Simulation summary

| formula | case | functional | remark | ¹⁷O C_Q [MHz] |
|---|---|---|---|---|
| low-density non-crystalline InGaZnO₄ (mass density 5.53 g/cm³) | O atom (bonded to 1 In, 2 Ga and 1 Zn at 1.87 to 2.59 Å), non-defective cell, melt-quench realization 8 | r²SCAN with semicore states | such values missed their lab check; a learned potential made the glass | 4.05 |